| formula | system | functional | remark | result |
|---|---|---|---|---|
| a-SiO2 with a surface OH coverage of 4.1 per nm² | reaction O-H* + Mo(NMe2)4 → O-Mo(NMe2)3* + HNMe2 (Mo(NMe2)4 = tetrakis(dimethylamido)molybdenum) at a full inhibitor layer of acetic acid (bound by AcOH + OH* → C2H3O2* + H2O; 3.4 per nm²), less one molecule per cell,, in-plane cell area 1.45 nm², pressure of the gas 10 Pa | transition-state theory on optB88-vdW//r2SCAN+rVV10 | not checked against measurements; from a constrained structure, not a true saddle; one patch of a glass that a learned potential made; the slab has a lower form; with estimated vibrations | Arrhenius activation energy of the reaction from the adsorbed state at 250 °C 0.05 eV; log10 of the forward rate constant from the adsorbed state (s⁻¹) at 250 °C 12.6; common logarithm of the rate coefficient for the reverse process (per second) at 250 °C 4.8; log10 of the reactive sticking coefficient at 250 °C -1.0 |
| Ru(0001) (clean surface) | reaction Ta(NMe2)5 → C10H29N5Ta* + H* (by C-H scission; Ta(NMe2)5 = pentakis(dimethylamido)tantalum) at a full inhibitor layer of aniline (bound by aniline → C6H6N* + ½ H2; 1.9 per nm²), less one molecule per cell,, in-plane cell area 1.57 nm², pressure of the gas 10 Pa | transition-state theory on optB88-vdW//r2SCAN+rVV10 | not checked against measurements; with estimated vibrations | Arrhenius activation energy of the reaction from the adsorbed state at 250 °C 0.33 eV; log10 of the forward rate constant from the adsorbed state (s⁻¹) at 250 °C 6.4; common logarithm of the rate coefficient for the reverse process (per second) at 250 °C 6.3; log10 of the reactive sticking coefficient at 250 °C -1.1 |
| amorphous Al2O3 with 7.2 OH per nm² | reaction C5H9O2* + H2 → tBuCOOH + H* at a full inhibitor layer of pivalic acid (bound by tBuCOOH + OH* → C5H9O2* + H2O; 3.6 per nm²), 1.11 nm² cell, gas at 10 Pa | transition-state theory on HSE06-D3(BJ)//r2SCAN+rVV10 | r2SCAN+rVV10 missed its lab check on layers' densities and losses; a higher saddle may lie on the way; one patch of a glass that a learned potential made; the slab has a lower form | Arrhenius activation energy of the reaction from the adsorbed state at 250 °C 1.23 eV; log10 of the forward rate constant from the adsorbed state (s⁻¹) at 250 °C -2.8; common logarithm of the rate coefficient for the reverse process (per second) at 250 °C 10.1; log10 of the reactive sticking coefficient at 250 °C -16.8 |
| a-Si3N4 with 4.3 NH2/nm² and 4.3 NH/nm² | reaction N-H* + MoCl5 → N-MoCl4* + HCl at a full inhibitor layer of 2,2,6,6-tetramethyl-3,5-heptanedione (enol) (bound by Hthd + NH2* → C11H19O2* + NH3; 1.7 per nm²), in-plane cell area 1.16 nm², pressure of the gas 10 Pa | transition-state theory on HSE06-D3(BJ)//r2SCAN+rVV10 | not checked against measurements; a higher saddle may lie on the way; from a constrained structure, not a true saddle; its edge-sharing tetrahedra may be unusually reactive; its electronic state is in doubt; one patch of a glass that a learned potential made; the slab has a lower form; with estimated vibrations | Arrhenius activation energy of the reaction from the adsorbed state at 400 °C 1.48 eV; log10 of the forward rate constant from the adsorbed state (s⁻¹) at 400 °C -0.6 |
| W(110) (clean surface) | reaction Si(nBu)(OH)3 → C4H11O3Si* + H* (by O-H scission; Si(nBu)(OH)3 = butyltrihydroxysilane), in-plane cell area 1.13 nm², pressure of the gas 10 Pa | transition-state theory on r2SCAN+rVV10 | this method missed its lab check on sticking probabilities; the adsorbed molecule has a nearly broken bond; with estimated vibrations | Arrhenius activation energy of the reaction from the adsorbed state at 250 °C 0.56 eV; lg(A/s⁻¹) for the forward reaction of the adsorbed reactant, T = 250 °C 13.4; log10 of the forward rate constant from the adsorbed state (s⁻¹) at 250 °C 8.1 |